Formula	Space group	Case	Method	Remark	Result
Mg3Pd4Sb	R-3m	neutral Mg vacancy (8-fold site), 32-atom cell	r2SCAN+D3(BJ)-ATM	-	density of states within about 0.4 eV of the Fermi level 0.313 states/eV per atom
CoSI	C2/m, no. 12	-	DFT-HSE06	-	calculated smallest direct gap 1.667 eV
GaAlLa2O6	P21/c, no. 14	-	HISS	-	mean electron mass 0.55 m_e
AlPt2Co3	-	(110) film, thickness ≈ 8 Å, indexed as {110} in the underlying tetragonal cell, Cu substituted for the outermost Al	DFT-HSE06	-	work function 4.79 eV
Al2Ga5P3Sb4	Cm, no. 8	-	HISS+SOC	-	calculated widest gap near the Fermi level 0.240 eV; calculated gap between filled and empty levels 0.240 eV
Al4NiPtRu2 (11-20) surface	R-3m, no. 166	8.4 Å thick layer	DFT-HSE06	-	calculated band gap 0.00 eV
α-elemental tin	Fd-3m, no. 227	substitutional Ni atom, 1-in-32 replacement	DFT-PBEsol	doubtful	substitution energy 1.26 eV
Pd2La2Ge	-	(100) film, slab thickness of about 11 Å, indexed in the ordered cell, La atoms nearest the surface replaced with Y	DFT-PBEsol	-	mean distance to the nearest neighbour 2.762 Å; height between the outermost atoms 9.840 Å; distance from a replaced site to the nearest atom of the rest of the film 2.941 Å
Sn3Ni6Sc4Ge	Pm, no. 6	-	BEEF-vdW	-	density of states within about 0.4 eV of the Fermi level 0.683 states/eV per atom; energy of mixing from Sc2Ni3Sn2 and Sc2Ni3Ge2 in the R3m structure 8.071 meV/atom
Ag2Ba2SeTeF2	P4mm, no. 99	neutral antisite Ag on the Se sublattice, 32-atom simulation cell	AM05	doubtful	net spin moment of the cell 1 μB
RuMoHf2	P4/mmm, no. 123	Au substitutional on Ru, 1-in-8 replacement	DFT-PBEsol	-	substitution energy 0.29 eV
Al2Ga5P4Sb3	Cm, no. 8	neutral antisite Al on the Ga sublattice (site 4 of 5), 42-atom simulation cell	DFT-r2SCAN	-	mean outward shift of the defect site's first shell of neighbours 0.009 Å; largest shift of a host atom 0.024 Å